Computed values

PBEsol run on Ag2GaBSe4 (I-4) (remark: doubtful) finished: one-third of the trace of the high-frequency dielectric tensor = 9.774, n∞ (orientational average) = 3.126
PBEsol run on Ag4Ta2AsPO12 (P1) finished: one-third of the trace of the high-frequency dielectric tensor = 4.432, n∞ (orientational average) = 2.105